gaseous Fe(iPr-amd), name: (N,N'-diisopropylacetamidinato)iron
functional: binary-encounter-Bethe (BEB) theory on G0W0 levels//ωB97X-D3(BJ)
remark: not checked against measurements; a ground state's spin is unsure
peak total electron-impact ionisation cross-section: 30.8 Å²
position of the maximum in the electron ionisation cross-section: 76 eV